Calculated properties

(0001)-oriented wurtzite-phase ZnO, surface-hydroxylated to 5.6 bridging OH groups/nm², surface O atom (bonded to H and Zn, and to Hf of the adsorbate; donating an H bond to O; 0.6 Å above the adsorbate-free surface's top heavy atom) beside the adsorbed product of the step O-H* + Hf(NMe2)4 → O-Hf(NMe2)3* + HNMe2, at a coverage of 0.92/nm² / r2SCAN ΔSCF on r2SCAN+rVV10 geometries (remark: its lab check passed, but had no case like this; the slab has an unscreened polarization field; the product may have lower forms) / final-state term of ΔEB(O 1s) relative to the substrate peak: 0.99 eV